Relaxed structures from a DFT study of C on As's site next to Te on As's site in AlAs (F-43m)

They can include metastable forms, forms that only their symmetry keeps from distorting, and reference structures, such as a clean host or a free molecule. Many lattices were held, and may come from another functional. Learned potentials proposed many of the starting structures, and made any amorphous part.

A supercell with the defect (32 Al, 30 As, 1 C and 1 Te atoms), relaxed in r2SCAN:
64
Lattice="0 0 11.3573 0 11.3574 0 -11.3574 0 0" pbc="T T T"
Al -8.547 8.494 0.002
Al -2.583 3.105 0.223
Al -0.243 5.467 0.212
As -9.999 1.496 1.413
As -4.204 1.515 1.372
As -7.098 4.271 1.407
C -1.42 4.299 1.38
As -10.006 7.043 1.386
As -4.193 7.039 1.433
As -7.102 9.95 1.41
As -1.405 9.922 1.391
Al -0.138 3.213 2.466
Al -2.583 5.456 2.573
Al -2.964 11.26 2.709
Al -8.542 0.045 2.819
Al -5.667 2.85 2.829
Al -8.535 5.693 2.818
Al -5.663 8.479 2.815
Al 0 8.486 2.834
As -7.103 1.438 4.241
Te -1.399 1.467 4.212
As -9.999 4.266 4.182
As -4.204 4.307 4.164
As -1.443 7.037 4.18
As -7.1 7.092 4.239
As -9.915 9.918 4.236
As -4.281 9.918 4.261
Al -8.542 2.86 5.634
Al -5.657 5.682 5.638
Al -0.004 5.697 5.644
Al -2.831 8.473 5.639
Al -5.698 0.01 5.669
Al -8.5 8.503 5.678
Al -2.964 2.97 5.776
Al -11.238 11.243 5.793
As -9.915 1.442 7.118
As -4.281 1.418 7.118
As -7.102 4.269 7.086
As -1.405 4.288 7.114
As -9.944 7.097 7.091
As -4.257 7.094 7.089
As -7.097 9.939 7.097
As -1.438 9.908 7.128
Al -8.5 0.001 8.533
Al -8.547 5.677 8.542
Al -2.844 5.693 8.547
Al -5.674 8.519 8.517
Al -2.831 0.04 8.563
Al 0 2.845 8.55
Al -5.663 2.864 8.557
Al 0.001 8.474 8.562
As -7.1 1.44 9.944
As -7.099 7.099 9.937
As -9.944 9.946 9.939
As -4.257 9.947 9.942
As -1.444 1.499 9.999
As -4.194 4.245 9.998
As -10.006 4.293 9.994
As -1.402 7.041 9.995
Al -0.005 0.034 11.339
Al -8.535 2.86 11.343
Al -2.844 8.489 11.343
Al -5.657 0.04 11.354
Al -5.653 5.686 11.35

A supercell with the defect (32 Al, 30 As, 1 C and 1 Te atoms), relaxed in HSE06:
64
Lattice="0 0 11.3573 0 11.3574 0 -11.3574 0 0" pbc="T T T"
Al -8.547 8.494 0.002
Al -2.58 3.108 0.226
Al -0.245 5.467 0.212
As -10 1.497 1.414
As -4.203 1.517 1.371
As -7.098 4.271 1.407
C -1.418 4.298 1.381
As -10.007 7.042 1.385
As -4.192 7.037 1.434
As -7.101 9.95 1.411
As -1.405 9.922 1.391
Al -0.139 3.213 2.466
Al -2.581 5.453 2.571
Al -2.963 11.261 2.709
Al -8.543 0.045 2.819
Al -5.668 2.85 2.829
Al -8.536 5.693 2.818
Al -5.662 8.479 2.815
Al 0 8.485 2.834
As -7.104 1.438 4.241
Te -1.399 1.468 4.211
As -10 4.265 4.182
As -4.203 4.307 4.161
As -1.444 7.035 4.178
As -7.1 7.092 4.239
As -9.916 9.919 4.236
As -4.281 9.918 4.261
Al -8.543 2.86 5.634
Al -5.656 5.681 5.638
Al -0.004 5.697 5.644
Al -2.831 8.472 5.638
Al -5.698 0.01 5.669
Al -8.501 8.504 5.677
Al -2.963 2.969 5.775
Al -11.24 11.244 5.792
As -9.916 1.443 7.117
As -4.281 1.418 7.118
As -7.101 4.268 7.087
As -1.405 4.287 7.114
As -9.944 7.097 7.091
As -4.257 7.094 7.089
As -7.097 9.94 7.096
As -1.439 9.908 7.128
Al -8.501 0.001 8.532
Al -8.547 5.676 8.543
Al -2.844 5.693 8.547
Al -5.674 8.519 8.517
Al -2.831 0.04 8.564
Al 0 2.844 8.551
Al -5.662 2.864 8.557
Al 0.001 8.475 8.561
As -7.1 1.44 9.944
As -7.099 7.099 9.937
As -9.944 9.946 9.939
As -4.257 9.948 9.943
As -1.444 1.5 10.001
As -4.192 4.244 9.999
As -10.007 4.294 9.995
As -1.402 7.041 9.995
Al -0.004 0.035 11.339
Al -8.536 2.86 11.343
Al -5.652 5.686 11.35
Al -2.844 8.489 11.343
Al -5.656 0.041 11.356

A supercell with the defect (32 Al, 30 As, 1 C and 1 Te atoms), relaxed in PBEsol:
64
Lattice="0 0 11.3573 0 11.3574 0 -11.3574 0 0" pbc="T T T"
Al -8.547 8.493 0.002
Al -2.578 3.108 0.227
Al -0.245 5.463 0.216
As -10.005 1.499 1.417
As -4.201 1.524 1.365
As -7.1 4.274 1.405
C -1.422 4.3 1.379
As -10.01 7.039 1.38
As -4.189 7.034 1.443
As -1.402 9.921 1.392
As -7.101 9.951 1.41
Al -0.144 3.214 2.465
Al -2.578 5.451 2.571
Al -2.965 11.263 2.707
Al -8.544 0.047 2.816
Al -5.667 2.852 2.827
Al -8.538 5.693 2.818
Al -5.662 8.48 2.815
Al 0.001 8.484 2.836
As -7.104 1.439 4.239
Te -1.395 1.47 4.209
As -10.005 4.262 4.18
As -4.201 4.314 4.155
As -1.45 7.034 4.176
As -7.101 7.091 4.238
As -9.914 9.917 4.234
As -4.282 9.919 4.263
Al -8.544 2.863 5.632
Al -5.655 5.681 5.637
Al -0.006 5.698 5.643
Al -2.831 8.472 5.639
Al -5.7 0.011 5.667
Al -8.5 8.504 5.678
Al -2.965 2.972 5.773
Al -11.239 11.243 5.793
As -9.914 1.445 7.119
As -4.282 1.415 7.118
As -7.101 4.269 7.085
As -1.402 4.287 7.116
As -9.944 7.097 7.089
As -4.256 7.091 7.091
As -7.096 9.939 7.097
As -1.441 9.906 7.13
Al -8.5 0.001 8.532
Al -8.547 5.677 8.543
Al -5.672 8.518 8.518
Al -2.831 0.04 8.565
Al 0.001 2.843 8.552
Al -5.662 2.864 8.556
Al -2.842 5.69 8.55
Al -11.355 8.474 8.562
As -7.101 1.441 9.945
As -7.098 7.099 9.937
As -9.944 9.947 9.939
As -4.256 9.945 9.945
As -1.45 1.503 10.002
As -4.189 4.236 10.002
As -10.01 4.299 9.996
As -1.395 7.037 9.999
Al -0.006 0.035 11.338
Al -8.538 2.861 11.343
Al -2.842 8.486 11.346
Al -5.655 0.042 11.355
Al -5.649 5.686 11.35

A supercell with the defect (32 Al, 30 As, 1 C and 1 Te atoms), relaxed in RPBE:
64
Lattice="0 0 11.3573 0 11.3574 0 -11.3574 0 0" pbc="T T T"
Al -5.655 0.042 -0.001
Al -8.546 8.494 0.002
Al -2.579 3.107 0.227
Al -0.244 5.463 0.216
As -10.004 1.497 1.418
As -4.201 1.523 1.365
As -7.1 4.274 1.405
C -1.422 4.299 1.38
As -10.009 7.04 1.379
As -4.19 7.034 1.444
As -1.402 9.921 1.392
As -7.101 9.95 1.41
Al -0.143 3.213 2.466
Al -2.579 5.452 2.572
Al -2.964 11.264 2.708
Al -8.543 0.047 2.816
Al -5.668 2.852 2.827
Al -8.539 5.693 2.818
Al -5.662 8.481 2.814
Al 0 8.484 2.836
As -7.103 1.439 4.239
Te -1.394 1.47 4.209
As -10.004 4.26 4.181
As -4.201 4.314 4.155
As -1.45 7.034 4.177
As -7.101 7.091 4.238
As -9.914 9.918 4.233
As -4.281 9.919 4.264
Al -8.543 2.863 5.632
Al -5.655 5.68 5.637
Al -0.006 5.698 5.643
Al -2.831 8.472 5.64
Al -5.7 0.011 5.667
Al -8.5 8.505 5.677
Al -2.964 2.971 5.773
Al -11.241 11.244 5.792
As -9.915 1.446 7.118
As -4.281 1.415 7.117
As -7.101 4.268 7.085
As -1.402 4.286 7.115
As -9.944 7.097 7.088
As -4.256 7.091 7.092
As -7.096 9.939 7.097
As -1.442 9.906 7.13
Al -8.5 0.002 8.531
Al -8.546 5.677 8.541
Al -2.843 5.69 8.55
Al -5.672 8.519 8.518
Al -2.831 0.039 8.564
Al 0.001 2.844 8.553
Al -5.662 2.864 8.555
Al -11.356 8.475 8.561
As -7.101 1.441 9.945
As -7.098 7.099 9.937
As -9.943 9.947 9.939
As -4.256 9.945 9.945
As -1.45 1.502 10.002
As -4.19 4.235 10.002
As -10.009 4.3 9.996
As -1.395 7.037 9.999
Al -0.006 0.036 11.338
Al -8.539 2.861 11.343
Al -5.649 5.686 11.35
Al -2.842 8.486 11.346
